Crystal	Case	Functional	Remark	Result
OH-terminated anatase TiO₂(001) (4.7 terminal OH nm⁻²)	O atom (bonded to Mo) of intact adsorbed MoOCl4, surface coverage 0.78 nm⁻²	PBEsol ΔSCF on r2SCAN+rVV10 geometries	not checked against measurements; the real surface's full reconstruction is left out; less sure, as electrons probably drifted into a level that the hole pulls down	O 1s binding energy shift relative to O bonded to Mo in gas-phase MoOCl₄ -1.66 eV
Ga₂O₃ in the amorphous state	O atom (neighbours Ga at 1.83 Å (which has 4 O), Ga at 1.85 Å (4 O); 3.94 Å from the defect) at an O vacancy holding one H (charge -1; as H on metal; the missing O was bonded to 3 Ga; nearest metals Ga at 1.4 Å, Ga at 1.7 Å, Ga at 2.1 Å, Ga at 3.1 Å and Ga at 3.5 Å)	HSE06 ΔSCF on r2SCAN geometries	not checked against measurements; a learned potential made the glass; metals trap two of the electrons; without the cell's charged background, about 0.2 eV higher per unit of positive charge	O 1s XPS binding energy shift vs. the mean over O atoms in the defect-free film -0.52 eV
In-Ga-O in the amorphous phase (In:Ga at. ratio 1:5)	O atom (of a hydroxyl; neighbours Ga at 1.93 Å (which has 4 O), In at 2.16 Å (6 O); H at 0.979 Å; 0.98 Å from the defect) at interstitial H (charge -1; as a hydroxyl; nearest metals In at 2.5 Å, Ga at 2.6 Å, Ga at 2.6 Å, In at 3.0 Å and Ga at 3.2 Å)	r2SCAN ΔSCF	a learned potential made the glass; metals trap two of the electrons, and in HSE06 such forms are almost never as stable as charge +1; without the cell's charged background, about 0.2 eV higher per unit of positive charge	O 1s XPS binding energy shift vs. the mean over O atoms in the defect-free film 0.87 eV
SiO₂/Si(110)	O atom (bonded to 2 Si at 1.60 to 1.65 Å with an angle of 159°; 2.9 Å from the defect's centre; 0.4 Å into the amorphous SiO2 from the interface) at interstitial H (charge -1; 1.1 Å into the amorphous SiO2 from the interface) in a stack	PBEsol ΔSCF on HSE06 geometries	atoms' shifts narrowly missed their lab check; one small model of the interface	oxygen 1s binding energy minus its average over the interior of the amorphous SiO₂ lacking the defect -1.41 eV; ΔE_init(O 1s) relative to the mean binding energy inside defect-free a-SiO₂ -0.37 eV; O 1s CLS, screening part (ref. mean line inside defect-free a-SiO₂) -1.04 eV
GaN(10-10), with one NH2 on each top Ga and one H on each top N	O atom (in C5H7O2, which has no bond to the surface; bonded to C; accepting 3 H bonds from N; one of 2 alike) of reacted acetylacetone (enol) (split into C5H7O2 (with no bond to the surface) and H (on N)), coverage 1.01 per nm²	r2SCAN ΔSCF on r2SCAN+rVV10 geometries	not checked against measurements; other products may be lower	O 1s binding energy minus that of O bonded to C in gaseous acetylacetone -2.29 eV; initial-state part of the O 1s shift (relative to O bonded to C in gaseous Hacac) -0.81 eV; final-state effect on the O 1s binding-energy shift with respect to O bonded to C in gaseous acetylacetone -1.48 eV
In-Zn-O in the amorphous phase (In:Zn at. ratio 1:2)	O atom (neighbours Zn at 1.96 Å (which has 5 O), Zn at 1.97 Å (4 O), In at 2.13 Å (6 O), In at 2.25 Å (6 O)), quenched structure 5, no defects	LAK ΔSCF on r2SCAN geometries	not checked against measurements; a learned potential made the glass	O 1s XPS binding energy shift vs. the mean over O atoms in the defect-free film -0.48 eV
In-Ga-O in the amorphous phase (In:Ga at. ratio 2:1)	O atom (neighbours Ga at 1.80 Å (which has 4 O), In at 2.15 Å (6 O), In at 2.16 Å (6 O); 3.25 Å from the defect) at an O vacancy holding two H (charge 0; as two H on metals; the missing O was bonded to 2 In and 2 Ga; nearest metals Ga at 2.0 Å, Ga at 2.0 Å, In at 2.6 Å, In at 2.6 Å and Ga at 3.5 Å)	LAK ΔSCF on r2SCAN geometries	not checked against measurements; a learned potential made the glass	O 1s XPS binding energy shift vs. the mean over O atoms in the defect-free film 0.09 eV
a-SiO₂ on a-InGaZnO₄ (model 2)	O atom (bonded to 2 Ga at 1.96 to 2.09 Å, 1 Zn at 1.98 Å and 1 In at 2.08 Å; 2.5 Å from the defect's centre; 3.4 Å into the amorphous InGaZnO4 from the interface) at an O vacancy with 2 N in place of 2 O beside it (charge 0; 2.6 Å into the amorphous InGaZnO4 from the interface) in a stack	PBEsol ΔSCF on HSE06 geometries	atoms' shifts narrowly missed their lab check; one small model of the interface; includes a wider rearrangement of the stack; atoms move off their sites	oxygen 1s binding energy minus its average over the interior of the amorphous InGaZnO₄ lacking the defect 0.09 eV; ΔE_init(O 1s) relative to the mean binding energy inside defect-free a-InGaZnO₄ 0.13 eV; O 1s CLS, screening part (ref. mean line inside defect-free a-InGaZnO₄) -0.04 eV
bare monoclinic ZrO2(-111)	O atom (in CH3O; bonded to C, and to 2 Zr of the surface) of reacted SiMe3(OMe) (split into C3H9Si (on O) and CH3O (on Zr)), coverage 0.75 per nm²	r2SCAN ΔSCF on r2SCAN+rVV10 geometries	not checked against measurements; other products may be lower	core-level O 1s binding-energy shift (relative to O bonded to C and Si in gaseous SiMe3(OMe)) -1.61 eV; initial-state part of the O 1s shift (relative to O bonded to C and Si in gaseous SiMe3(OMe)) 0.43 eV; final-state (screening) part of the O 1s shift (relative to O bonded to C and Si in gaseous SiMe3(OMe)) -2.04 eV
amorphous oxide with a metal composition of In:Ga:Zn = 10:1:1	O atom (neighbours Ga at 1.88 Å (which has 5 O), Zn at 1.93 Å (4 O), In at 2.13 Å (5 O); 1.88 Å from the defect) at an O vacancy (charge +2; the missing O was bonded to 2 In and 1 Zn; nearest metals Zn at 2.2 Å, In at 2.3 Å, In at 2.9 Å, Ga at 3.0 Å and In at 3.6 Å)	LAK ΔSCF on r2SCAN geometries	not checked against measurements; a learned potential made the glass; without the cell's charged background, about 0.2 eV higher per unit of positive charge	O 1s XPS binding energy shift vs. the mean over O atoms in the defect-free film 0.39 eV
amorphous oxide with a metal composition of In:Ga:Zn = 2:1:2	O atom (neighbours Zn at 2.01 Å (which has 4 O), In at 2.07 Å (4 O), In at 2.23 Å (6 O), In at 2.30 Å (6 O); 3.77 Å from the defect) at an O vacancy holding one H (charge -1; as H on metal; the missing O was bonded to 2 In and 1 Ga; nearest metals Ga at 1.6 Å, In at 1.6 Å, In at 2.8 Å, Ga at 3.2 Å and Zn at 3.5 Å)	HSE06 ΔSCF on r2SCAN geometries	not checked against measurements; a learned potential made the glass; it may ionize in a larger cell; metals trap two of the electrons, and in HSE06 such forms are almost never as stable as charge +1; without the cell's charged background, about 0.2 eV higher per unit of positive charge	O 1s XPS binding energy shift vs. the mean over O atoms in the defect-free film 0.33 eV
Ga-Zn-O in the amorphous phase (Ga:Zn at. ratio 1:2)	O atom (neighbours Ga at 1.82 Å (which has 4 O), Zn at 1.93 Å (4 O), Zn at 2.10 Å (5 O); 2.74 Å from the defect) at interstitial H (charge -1; as H on metal; nearest metals Zn at 1.6 Å, Zn at 1.7 Å, Zn at 2.9 Å, Zn at 3.1 Å and Ga at 3.2 Å)	HSE06 ΔSCF on r2SCAN geometries	not checked against measurements; a learned potential made the glass; usually not the lowest form at this charge; without the cell's charged background, about 0.2 eV higher per unit of positive charge	O 1s XPS binding energy shift vs. the mean over O atoms in the defect-free film -0.85 eV
monoclinic HfO₂(010) sandwiched between Mo(110) electrodes with 5.6 additional O atoms/nm²	added O atom (bonded to 1 Hf at 1.98 Å and 2 Mo at 2.00 to 2.06 Å; 1.5 Å outside the electrode's outer plane) at interstitial O (1.5 Å outside the electrode's outer plane) in a stack	LAK ΔSCF on r2SCAN geometries	atoms' shifts narrowly missed their lab check; one small model of the interface; the shift's zero is unsure by a few tenths of an eV	BE(O 1s) − mean BE(O 1s in defect-free monoclinic HfO₂(010), 3–5.5 Å from the metal) -1.00 eV
Al₂O₃/Ge(001)	O atom (bonded to 2 Al at 1.80 to 1.96 Å and 1 Ge at 1.89 Å; 2.1 Å from the defect's centre; 1.8 Å into the amorphous Al2O3 from the interface) at a Ge dangling bond (backed by three Ge) with added F (charge 0; 0.4 Å into the amorphous Al2O3 from the interface) in a stack	r2SCAN ΔSCF on HSE06 geometries	atoms' shifts narrowly missed their lab check; one small model of the interface; the defect has rebonded away from its first site	O 1s CLS vs. the same atom with the defect absent 0.15 eV
amorphous In-Ga-Zn oxide (In:Ga:Zn = 3:1:1)	O atom (neighbours In at 2.11 Å (which has 5 O), In at 2.13 Å (6 O), In at 2.24 Å (5 O), In at 2.45 Å (7 O); 2.63 Å from the defect) at interstitial H (charge -1; as H on metal; nearest metals Zn at 1.6 Å, In at 2.0 Å, In at 2.7 Å, Ga at 3.1 Å and In at 3.4 Å)	LAK ΔSCF on r2SCAN geometries	not checked against measurements; a learned potential made the glass; usually not the lowest form at this charge; without the cell's charged background, about 0.2 eV higher per unit of positive charge	O 1s XPS binding energy shift vs. the mean over O atoms in the defect-free film -0.42 eV
amorphous oxide with a metal composition of In:Ga:Zn = 1:3:6	O atom (neighbours Ga at 1.80 Å (which has 4 O), Zn at 1.91 Å (4 O), Zn at 1.92 Å (5 O); 3.78 Å from the defect) at an O vacancy (charge 0; the missing O was bonded to 2 Ga and 1 Zn; nearest metals Ga at 1.0 Å, Ga at 2.0 Å, Zn at 2.4 Å, Zn at 3.1 Å and Zn at 3.6 Å)	HSE06 ΔSCF on r2SCAN geometries	not checked against measurements; a learned potential made the glass	O 1s XPS binding energy shift vs. the mean over O atoms in the defect-free film -0.09 eV
amorphous oxide with a metal composition of In:Ga:Zn = 3:2:1	O atom (of a hydroxyl; neighbours Zn at 2.08 Å (which has 4 O), In at 2.15 Å (6 O), In at 2.32 Å (6 O); H at 0.999 Å; 1.0 Å from the defect) at interstitial H (charge +1; as a hydroxyl; nearest metals In at 2.5 Å, Zn at 2.5 Å, Zn at 2.8 Å, In at 2.9 Å and In at 3.0 Å)	HSE06 ΔSCF on r2SCAN geometries	a learned potential made the glass; without the cell's charged background, about 0.2 eV higher per unit of positive charge	O 1s XPS binding energy shift vs. the mean over O atoms in the defect-free film 1.33 eV
amorphous In-Zn oxide (In:Zn = 5:1)	O atom (neighbours In at 2.09 Å (which has 5 O), In at 2.11 Å (6 O), In at 2.17 Å (6 O), In at 2.40 Å (7 O); 3.95 Å from the defect) at interstitial H (charge -1; as H on metal; nearest metals In at 1.8 Å, In at 1.9 Å, Zn at 2.2 Å, Zn at 3.5 Å and In at 3.5 Å)	LAK ΔSCF on r2SCAN geometries	not checked against measurements; a learned potential made the glass; usually not the lowest form at this charge; without the cell's charged background, about 0.2 eV higher per unit of positive charge	O 1s XPS binding energy shift vs. the mean over O atoms in the defect-free film -0.49 eV
In-Ga-O in the amorphous phase (In:Ga at. ratio 3:1)	O atom (of a hydroxyl; neighbours In at 2.20 Å (which has 5 O), In at 2.24 Å (6 O), In at 2.27 Å (6 O); H at 1.017 Å; 1.02 Å from the defect) at an O vacancy holding two H (charge +2; as one H on metal and a hydroxyl; the missing O was bonded to 4 In; nearest metals In at 2.2 Å, In at 2.2 Å, In at 2.2 Å, In at 2.7 Å and In at 3.8 Å)	r2SCAN ΔSCF	a learned potential made the glass; without the cell's charged background, about 0.2 eV higher per unit of positive charge	O 1s XPS binding energy shift vs. the mean over O atoms in the defect-free film 1.14 eV
Al₂O₃ film on the GaN(0001) substrate	O atom (bonded to 3 Al at 1.72 to 1.87 Å; 3.0 Å from the defect's centre; 2.9 Å into the amorphous Al2O3 from the interface at the Ga face (0001) of GaN) at interstitial H (charge -1; 4.2 Å into the amorphous Al2O3 from the interface at the Ga face (0001) of GaN) in a stack	r2SCAN ΔSCF on HSE06 geometries	atoms' shifts narrowly missed their lab check; one small model of the interface; the glass has partly ordered	oxygen 1s binding energy minus its average over the interior of the amorphous Al₂O₃ lacking the defect -1.12 eV
amorphous Ta2O5 between TiN(001) electrodes with 5.2 more O per nm²	O atom (bonded to 1 Al at 1.79 Å and 1 Ta at 1.87 Å with an angle of 144°; bonded to the added Al; 2.0 Å into the amorphous Ta2O5 from the electrode's outer plane) at Al on Ti's site (0.3 Å outside the electrode's outer plane) in a stack	LAK ΔSCF on r2SCAN geometries	atoms' shifts narrowly missed their lab check; one small model of the interface; the shift's zero is unsure by a few tenths of an eV	O 1s core-level shift relative to the mean binding energy 3 to 5.5 Å from the metal in defect-free amorphous Ta₂O₅ -0.57 eV
metal-insulator-metal stack (amorphous SiO₂, Mo(110) electrodes, O excess of 1.8 atoms/nm²)	O atom (bonded to 2 Mo at 1.97 to 2.08 Å and 1 La at 2.21 Å; bonded to the added La; 1.3 Å outside the electrode's outer plane) at La on Mo's site (1.6 Å into the amorphous SiO2 from the electrode's outer plane) in a stack	r2SCAN ΔSCF	atoms' shifts narrowly missed their lab check; one small model of the interface; the stack has a lower, rebuilt form; includes a wider rearrangement of the stack; atoms move off their sites; the shift's zero is unsure by a few tenths of an eV	O 1s core-level shift relative to the mean binding energy 3 to 5.5 Å from the metal in defect-free amorphous SiO₂ -2.34 eV
HfO₂/SiO₂ bilayer on (001)-oriented Si₀.₇₅Ge₀.₂₅ epitaxially strained to the Si lattice	O atom (bonded to 2 Si at 1.61 to 1.63 Å with an angle of 149°; 2.2 Å from the defect's centre; at the Si0.75Ge0.25/SiO2 interface at the channel's lower face) at a Si dangling bond (backed by two Ge and one O) with added Br (charge 0; 0.6 Å into the amorphous SiO2 from the Si0.75Ge0.25/SiO2 interface at the channel's lower face) in a stack	PBEsol ΔSCF on HSE06 geometries	atoms' shifts narrowly missed their lab check; one small model of the interface; the alloy is an ordered stand-in	O 1s CLS vs. the same atom with the defect absent 0.05 eV; ΔEB^initial(O 1s) vs. the same atom without the defect 0.07 eV; O 1s ΔBE, final-state part (with defect minus without, same atom) -0.02 eV
amorphous HfO₂ on an amorphous In₃GaZn₂O₈ substrate	O atom (bonded to 1 H at 1.00 Å, 2 Hf at 2.12 to 2.56 Å and 1 Zn at 2.17 Å; bonded to the added H; 1.0 Å into the amorphous HfO2 from the interface) at Al on In's site with added H (charge +1; 0.6 Å into the amorphous In3GaZn2O8 from the interface) in a stack	PBEsol ΔSCF on HSE06 geometries	atoms' shifts narrowly missed their lab check; one small model of the interface	O 1s CLS vs. the same atom with the defect absent 1.57 eV; ΔEB^initial(O 1s) vs. the same atom without the defect 1.00 eV; O 1s ΔBE, final-state part (with defect minus without, same atom) 0.57 eV
amorphous In-Ga-Zn oxide (In:Ga:Zn = 1:3:2)	O atom (neighbours Ga at 1.88 Å (which has 5 O), Zn at 1.99 Å (4 O), Ga at 2.09 Å (4 O), In at 2.24 Å (6 O); 3.84 Å from the defect) at interstitial H (charge -1; as H on metal; nearest metals Ga at 1.8 Å, In at 1.9 Å, Ga at 3.1 Å, Ga at 3.3 Å and Ga at 3.3 Å)	HSE06 ΔSCF on r2SCAN geometries	not checked against measurements; a learned potential made the glass; usually not the lowest form at this charge; includes a lasting rearrangement of the glass; without the cell's charged background, about 0.2 eV higher per unit of positive charge	O 1s XPS binding energy shift vs. the mean over O atoms in the defect-free film 0.01 eV
hydroxylated hexagonal La₂O₃(0001) surface at a coverage of 10.0 OH nm⁻²	surface O atom (bonded to 2 La, and to Zr of the adsorbate; 0.3 Å below the adsorbate-free surface's top heavy atom) beside the adsorbed product of the step O-H* + Zr(NMe2)4 → O-Zr(NMe2)3* + HNMe2, surface coverage 0.83 nm⁻²	HSE06 ΔSCF on r2SCAN+rVV10 geometries	its lab check passed, but had no case like this; one of several forms of this termination; the surface is metastable, as it has a lower form; the substrate's O line converged slowly; the product may have lower forms; a little less sure, as it converged slowly	O 1s BE shift from the substrate signal 0.27 eV
amorphous oxide with a metal composition of In:Ga:Zn = 1:1:4	O atom (neighbours Zn at 1.86 Å (which has 2 O), Zn at 1.94 Å (4 O), In at 2.06 Å (5 O); 3.39 Å from the defect) at an O vacancy holding one H (charge -1; as H on metal; the missing O was bonded to 1 In and 3 Zn; nearest metals Zn at 1.7 Å, Zn at 1.9 Å, Zn at 2.0 Å, In at 2.4 Å and Zn at 3.6 Å)	HSE06 ΔSCF on r2SCAN geometries	not checked against measurements; a learned potential made the glass; it may ionize in a larger cell; metals trap two of the electrons, and in HSE06 such forms are almost never as stable as charge +1; includes a lasting rearrangement of the glass; without the cell's charged background, about 0.2 eV higher per unit of positive charge	O 1s XPS binding energy shift vs. the mean over O atoms in the defect-free film -0.89 eV
argutite (germanium dioxide)	pair made of a substitutional Si impurity at the Ge site and a substitutional Al impurity at the Ge site, charge -1, atom: O with 1 Si at 1.76 Å, 1 Ge at 1.88 Å and 1 Al at 1.89 Å, 1.8 Å from the defect	r2SCAN ΔSCF	such values missed their lab check	O 1s core-level shift relative to the perfect crystal -0.62 eV; initial-state term of ΔEB(O 1s) (defective minus perfect crystal) -1.02 eV; core-hole screening component of the oxygen 1s XPS chemical shift vs. the defect-free crystal 0.40 eV
amorphous Al2O3 on amorphous InGa3Zn2O8	O atom (bonded to 2 Al at 1.80 to 1.88 Å, 1 Ga at 1.86 Å and 1 Zn at 1.99 Å; 4.6 Å from the defect's centre; 0.1 Å into the amorphous Al2O3 from the interface) at an O vacancy (charge +2; 0.2 Å into the amorphous InGa3Zn2O8 from the interface) in a stack	PBEsol ΔSCF on HSE06 geometries	atoms' shifts narrowly missed their lab check; one small model of the interface; includes a wider rearrangement of the stack	oxygen 1s binding energy minus its average over the interior of the amorphous Al₂O₃ lacking the defect 0.79 eV; ΔE_init(O 1s) relative to the mean binding energy inside defect-free a-Al₂O₃ 1.19 eV; O 1s CLS, screening part (ref. mean line inside defect-free a-Al₂O₃) -0.40 eV
amorphous Al₂O₃ on an amorphous SiO₂ substrate	O atom (bonded to 1 H at 0.96 Å and 2 Al at 1.80 to 1.88 Å; bonded to the added H; 3.0 Å into the amorphous Al2O3 from the interface) at an O vacancy with added 2 H (charge +4; 2.4 Å into the amorphous Al2O3 from the interface) in a stack	PBEsol ΔSCF on HSE06 geometries	atoms' shifts narrowly missed their lab check; one small model of the interface; includes a wider rearrangement of the stack; an unsure alignment; atoms move off their sites; the passivant doesn't stay bonded at the defect	O 1s CLS vs. the same atom with the defect absent 3.59 eV; ΔEB^initial(O 1s) vs. the same atom without the defect 3.12 eV; O 1s ΔBE, final-state part (with defect minus without, same atom) 0.47 eV
In-Zn-O in the amorphous phase (In:Zn at. ratio 1:3)	O atom (of a hydroxyl; neighbours Zn at 2.01 Å (which has 4 O), Zn at 2.01 Å (5 O), Zn at 2.04 Å (4 O); H at 0.971 Å; 0.97 Å from the defect) at interstitial H (charge +1; as a hydroxyl; nearest metals Zn at 2.2 Å, Zn at 2.3 Å, Zn at 2.5 Å, Zn at 2.7 Å and Zn at 2.7 Å)	LAK ΔSCF on r2SCAN geometries	a learned potential made the glass; without the cell's charged background, about 0.2 eV higher per unit of positive charge	O 1s XPS binding energy shift vs. the mean over O atoms in the defect-free film 1.85 eV
4H-silicon carbide	pair made of antisite Si on the C sublattice and a substitutional O impurity at the C site, 4H polytype, charge +2, on the C site with 4 Si at 1.88 to 1.90 Å and the C site with 4 Si at 1.89 Å, atom: O with 3 Si at 1.87 to 1.88 Å, part of the defect	r2SCAN ΔSCF	such values missed their lab check	O 1s binding energy minus that of oxygen substituting for carbon in charge state +2 -0.16 eV; O 1s BE shift due to initial-state effects, relative to the O-on-C defect at q = +2 -0.34 eV; core-hole screening contribution to the O 1s binding-energy shift with respect to substitutional O_C with charge +2 0.18 eV